DFT results

Calculations on monoclinic KTlSe$_{3}$(110) surface [P2$_{1}$/c] with DFT-r2SCAN yield a surface energy of 0.1 J/m2. With DFT-r2SCAN, we obtain for α-NaVO$_{2}$(10$\bar{1}$7) surface a surface energy of 1.1 J/m2. With r2SCAN+rVV10, we obtain for hexagonal Ti$_{3}$TlBi$_{5}$ [P6/mmm] a magnetic moment of 0.0 μB/atom. Calculations on orthorhombic RbGe$_{3}$As$_{3}$ [Pnma] with AMSET (on r2SCAN's bands) yield a mobility of electrons in the cell of 107.0 cm²/(V s) and a mobility of holes in the cell of 29.4 cm²/(V s). With PBEsol+DMFT at 600 K, we obtain for Ba2Ti5O9 [P4/mmm] a magnetic ions' share of the states at the poorer edge of the gap by DMFT, taken as 0 if there is no gap or a wide band sets it of 0.00 %. With DFT-HSE06, we obtain for Li2MgHfO4 [I-4m2] a calculated band gap of 5.2 eV. With DFT-r2SCAN, we obtain for orthorhombic GdPdZn [Pnma] a density of 9.22 g/cm³, an energy above competing phases of -45 meV/atom, a cohesive energy of 3.92 eV/atom and a states at Fermi level of 0.60 per eV per atom. Calculations on hexagonal La$_{2}$Mn$_{3}$Cu$_{9}$Sb$_{7}$(10$\bar{1}$0) surface [P$\bar{6}$] with DFT-r2SCAN yield a surface energy of 0.7 J/m2.